DFT results

P substituting for Cu at the Σ5 (210)[001] symmetric tilt grain boundary in fcc Cu, one P atom per 0.14 nm² of boundary, pulled along its normal at 0 K with the lateral lattice held, 30-site bicrystal 3.6 Å across at its narrowest with boundaries 12 Å apart, strain counted from the clean bicrystal's length by r²SCAN → length of the Cu–Cu bond that lengthens most under the load, at 0% strain 2.76 Å, maximum void radius (center to nearest nucleus) at 0% strain 1.8 Å